compound & symmetry & system & functional & remark & result & measured \\
\hline
rhombohedral zinc tin diarsenide (ZnSnAs$_{2}$) & R3m, no. 160 & - & DFT (PBE) & - & formation enthalpy -0.16 eV atom⁻¹ & ZnSnAs2 (I-42d): formation enthalpy -58.6 kJ/mol \\
t-tellurium & - & [1$\bar{1}$00] axis strained uniaxially by -4.5% & DFT-LDA & - & strain energy E$_{s}$ 7.824 meV per atom; uniaxial stress (tension positive) -1.730 GPa & - \\
rhombohedral TiFe$_{2}$BaO$_{6}$ & R3, no. 146 & [0001] axis strained uniaxially by -1% & HSEsol & - & computed lowest direct band-gap energy E$_{dir}$ 3.161 eV; largest local spin magnetic moment μ$_{spin}$ 4.109 μB & - \\
orthorhombic indium oxide fluoride (InOF) & Fddd, no. 70 & +1.5% equibiaxial strain in (010), other strain components zero & GLLB-SC & - & computed lowest direct band-gap energy E$_{dir}$ 2.982 eV & - \\
orthorhombic SnSc$_{2}$O$_{5}$ & Pnma, no. 62 & - & SevenNet-l3i5 (machine-learned potential) & - & formation enthalpy -2.66 eV atom⁻¹ & - \\
monoclinic Sn$_{4}$CuAu$_{3}$ & C2/m, no. 12 & -3% equibiaxial strain in (001), other strain components zero & DFT (PBE) & - & DOS within ~0.2 eV of E$_{F}$ 0.329 states/eV per atom; strain energy E$_{s}$ 23.41 meV per atom; direction-averaged in-plane stress σ$_{ip}$ (positive for tension) -5.906 GPa & - \\
WVS3Se & P3m1 & - & r2SCAN meta-GGA & doubtful: it includes the strain energy of another functional's geometry & formation enthalpy -0.92 eV atom⁻¹ & - \\
cubic GeZrO$_{3}$ & Pm$\bar{3}$m, no. 221 & - & r2SCAN meta-GGA & - & formation enthalpy -2.14 eV atom⁻¹ & - \\